Computed values

LaAu3Al4 (space group #123) | r2SCAN | bare Drude plasma energy 5.61 eV | minimum Drude plasma frequency over polarization directions 3.75 eV | lowest plasmon frequency 13.63 eV | localized surface plasmon resonance quality factor −ε1/ε2 at 633 nm 0.52 | total solar absorptance of an opaque surface 36 % | visible light transmittance of a 10 nm film 38 %